Simulation summary

| Formula | Space group | Case | Functional | Remark | Result |
|---|---|---|---|---|---|
| *C₂H₄ → *CH₂CH + *H on Mo₃Si(110) (Si-terminated) | - | - | r²SCAN+rVV10//rev-vdW-DF2 | the same calculation in rev-vdW-DF2 missed its lab check | activation energy (E_a) relative to the adsorbed reactant state 0.71 eV; energy of the activated complex relative to the reactant in the gas phase -0.17 eV |
| gaseous pyrazine | - | - | ωB97M-V//ωB97X-D3(BJ) | - | vertical ionization energy 9.86 eV; adiabatic IP 9.35 eV |
| the gas-phase dissociative ionization e⁻ + TiEtCl2 → TiCl2 + C2H5⁺ + 2 e⁻ | - | - | r²SCAN-D4//ωB97X-D3(BJ) | not checked against measurements | thermochemical threshold E_th(0 K) 10.67 eV |
| copper dialuminide | I4/mcm | Pd impurity, rich limits set by the pure elements or spontaneous vacancies, ignoring other compounds | PBEsol on r²SCAN geometries | the same calculation in r2SCAN missed its lab check | equilibrium activation energy for diffusion by the Al vacancy mechanism, relative to its most stable site (Cu-rich limit) 2.30 eV; equilibrium activation energy Q for diffusion via Al vacancies in the Al-rich limit, measured from its lowest-energy site 3.34 eV |
| one Y atom on free-standing monolayer 1H-MoS2 with two neighbouring S vacancies in the upper face | - | - | rev-vdW-DF2 on r²SCAN+rVV10 geometries | the same calculation in r2SCAN+rVV10 missed its lab check; the top is a crossing of two electronic states | energy at the top of the pass-through barrier, relative to the atom far from the sheet -0.90 eV; ΔE_TS for passing through the sheet (ref. adatom on pristine sheet) 1.63 eV |
| gaseous TaF5(AsH3) | - | name: (arsine)pentafluorotantalum | ωB97M-V//ωB97X-D3(BJ) | not checked against measurements | vertical ionization energy 11.72 eV; ionization energy (adiabatic, cation in loosely held pieces) 9.64 eV; VEA 0.22 eV; adiabatic electron affinity E_ea 0.91 eV; vertical detachment energy of the anion 1.72 eV |
| defect complex of an oxygen vacancy and an added hydrogen atom near the a-Al₂O₃/a-InGa₃Zn₂O₈ heterointerface | - | 4.9 Å into the amorphous InGa3Zn2O8 from interface 1 | r2SCAN | one site in one model; a metastable level in HSE06; the glass itself may hold the carrier; the passivant doesn't stay bonded at the defect; the same calculation in HSE06 missed its lab check | defect level (+2/+1) above E_V of a-InGa₃Zn₂O₈ 1.44 eV |
| gas-phase addition TS for RuO₄ + CH₃OH → RuO₂(OHCH₂O)(OH) | - | singlet path | ωB97X-D3(BJ) | spin-contaminated | H···C separation in the bond undergoing cleavage 1.26 Å; order of the breaking hydrogen-carbon bond from Mayer analysis 0.67; H-O distance (forming bond) 1.31 Å; Mayer bond index for the forming H-O bond 0.35; C-O distance (forming bond) 2.91 Å; Mayer bond index for the forming C-O bond 0.04 |
| adsorbate-free W(110) | - | one impact of a neutral 15 eV Ar atom, incident along the normal, on a line that passes 0.87 Å from W at the top and 0.84 Å from W 2.1 Å below the top, slab at 0 K | r²SCAN molecular dynamics | one trajectory, not a mean | Ar projectile depth at deepest penetration (from the topmost host atom, positive downward) -1.33 Å; minimum projectile–W separation during the impact 1.72 Å; max. recoil KE of any W slab atom 4.14 eV |
| Ru(0001) with 1 ML of H in fcc hollow sites | - | bis(ethylcyclopentadienyl)ruthenium adsorbed, 1.01 nm² cell | transition-state theory on rev-vdW-DF2//r²SCAN+rVV10 | not checked against measurements; another reaction may be faster | E_a(molecular desorption, 250 °C) in the Arrhenius rate law 0.75 eV; log10 of the molecular desorption rate constant in s⁻¹ at 150 °C 8.0; log10 of the molecular desorption rate constant in s⁻¹ at 250 °C 9.7; log10 of the molecular desorption rate constant in s⁻¹ at 350 °C 10.8; log10 of the molecular desorption rate constant in s⁻¹ at 450 °C 11.6 |
| electron-impact fragmentation of SnF₂Br₂ gas into the cation SnF₂Br⁺ and the atomic anion Br⁻ | - | - | CCSD(T)//ωB97X-D3(BJ) | not checked against measurements | thermochemical threshold E_th(0 K) 9.05 eV |
| reaction SiCH₃* + H* → CH₄* + Si* on Ir(111) | - | - | harmonic transition-state theory on RPBE//rev-vdW-DF2 | - | log10 of the forward rate coefficient in s⁻¹ per surface site at 200 °C, for unit coverages of the reactants -10.0; log10 of the forward rate coefficient in s⁻¹ per surface site at 300 °C, for unit coverages of the reactants -6.0; log10 of the forward rate coefficient in s⁻¹ per surface site at 400 °C, for unit coverages of the reactants -3.2; log10 of the reverse rate constant in s⁻¹ at 300 °C, per site at unit coverages -0.8 |
| aqueous [VOF(H2O)4]⁺ | - | distorted octahedral, doublet | B3LYP-D4/C-PCM with no outer waters | - | highest harmonic vibrational frequency 3831 1/cm |
| Zr(NO₃)₄(cr) | - | molecular crystal, space group P21/c, 4 formula units per primitive cell, hypothetical packing copied from the Ti analogue | rev-vdW-DF2 | this method missed its lab check on differences between like compounds; melting and decomposition are ignored; this functional's sublimation energies depend on the pseudopotentials | log₁₀[p_vap(-25 °C)/Pa] -0.3; log₁₀[p_vap(25 °C)/Pa] 2.5; log₁₀[p_vap(75 °C)/Pa] 4.4; sublimation point at 1 Torr 291 K |
| polar orthorhombic (Pca21) HfO2 with In on 12.5% of the cation sites and compensating vacancies on 3.12% of the O sites | - | stress-free, one quasi-random Hf28In4O62 cell | HSE06 on r²SCAN+rVV10 geometries | not checked against measurements | calculated bandgap energy (counting any defect levels) 5.0 eV |
| gas-phase ion-pair formation e⁻ + BCl3(NCMe) → BCl3⁻ + MeCN⁺ + e⁻ | - | NCMe: acetonitrile | B2GP-PLYP-D3(BJ)//ωB97X-D3(BJ) | not checked against measurements | thermochemical threshold E_th(0 K) 11.93 eV |
| unpassivated germanium (100) in the p(2×2) tilted-dimer structure | - | surface Ge atom (bonded to 3 Ge, and to Al of the adsorbate; 0.3 Å below the adsorbate-free surface's top heavy atom) beside reacted AlMe3 (split into C2H6Al (on Ge) and CH3 (on Ge)), coverage 0.78 per nm² | HSE06 ΔSCF on r²SCAN+rVV10 geometries | its lab check passed, but had no case like this; a 3p hole stands in for the 3d one; other products may be lower | germanium 3d5/2 ionisation energy referred to the adsorbate-free surface's vacuum level after calibration against a single measured line 33.65 eV; germanium 3d5/2 core-electron binding energy shift (ΔCEBE) from the same level in the substrate -0.17 eV |
| half-Heusler BiNiZr | - | - | r²SCAN + Boltzmann transport with electron-phonon scattering | this method missed its lab check | electron-phonon resistivity ρ_e-ph at T = 295 K 52.9 μΩ-cm; electron mean free path λ at 295 K, from the ρλ product and the phonon-limited resistivity 2.43 nm |
| gaseous Sb(OMe)3⁻ | - | doublet, anion of: trimethoxoantimony | ωB97X-D3(BJ) | - | zero point energy (ZPE) 3.328 eV |
| a 3-layer stack of InSe in AbbA CaaC AbbA stacking | - | sites lettered from the bottom, anions in capitals, in an applied vertical field D/ε0, positive upward, atoms held fixed | HSE06 on r²SCAN+rVV10 geometries | not checked against measurements | calculated band-gap energy at -2 V/nm 1.489 eV; calculated band-gap energy at 0 V/nm 1.632 eV; calculated band-gap energy at 2 V/nm 1.489 eV |
| Mo(110)-(2×1) with 0.5 ML of O in threefold hollow sites | - | surface Mo atom (bonded to 2 O and 10 Mo, and to C of the adsorbate; 1.1 Å below the adsorbate-free surface's top heavy atom) beside reacted AlMe2Cl (split into CH3AlCl (on Mo and O) and CH3 (on Mo)), coverage 0.89 per nm² | r²SCAN+rVV10 | other products may be lower | shortest Mo-O bond distance 2.06 Å; distance from Mo to its farthest bonded O neighbor 2.08 Å; lower end of the Mo–Mo bond-length range 2.61 Å; largest bond length d(Mo–Mo) 3.17 Å; Mo–C bond length to the adsorbate 2.45 Å |
| amorphous SiO2 with 4.1 OH per nm² | - | reaction [C4H10O3P]* + Mo(CO)6 → [C4H10O3P]Mo(CO)5* + CO at a full inhibitor layer of butylphosphonic acid (bound by BuPO3H2 + OH* → PC4H10O3* + H2O; 3.4 per nm²), less one molecule per cell,, 1.45 nm² cell | r²SCAN+rVV10 | an unconfirmed saddle; one patch of a glass that a learned potential made; the slab has a lower form | Bader atomic charge of the O atom taking part in the reaction, at the transition state -1.52 e; Bader atomic charge of the Mo atom taking part in the reaction, at the transition state 1.50 e; Bader atomic charge of the C atom taking part in the reaction, at the transition state 1.13 e |
| AlCl₃ adsorbed on the hydroxylated monoclinic ZrO₂ (1̄11) surface (4.5 bridging OH/nm²) | - | coverage 0.75 per nm², intact | rev-vdW-DF2//r²SCAN+rVV10 | not checked against measurements; counts from the monomer, though the vapour can be largely dimers; a bond of the surface opens | energy of adsorption, negative when adsorption is favorable -3.27 eV |
| aqueous cleavage of the Si-O bond of Si(OH)2-O in the ring Si(OH)2O(Si(OH)2O)3 (a cluster model of SiO2) by HF2⁻ | - | 3 further explicit waters, etchant at 1 mol/L, associative path | PBE0-D3(BJ)/SMD//B3LYP-D4 | this method missed its lab check; the change with temperature is unreliable | log10(k_Eyring/s⁻¹) per bond at 80 °C with 1 mol/L etchant 4.7 |